Q: What does r2SCAN meta-GGA give for an O atom (bonded to 1 In and 2 Ga; 3.77 Å from the defect) at an O vacancy (charge +2; the missing O was bonded to 3 In and 1 Ga; nearest metals In at 2.1 Å, Ga at 2.3 Å, In at 2.5 Å, In at 3.0 Å and Ga at 3.3 Å) in amorphous form of InGaZnO4 (remark: not checked against measurements; a learned potential made the glass; includes a lasting rearrangement of the glass; without the cell's charged background, about 0.2 eV higher per unit of positive charge; with the core hole its sign may differ)?
A: The initial-state O 1s binding-energy shift (relative to its element's mean in the defect-free film) is 0.26 eV and the initial-state O 1s binding-energy shift (relative to the same atom without the defect) is 0.02 eV.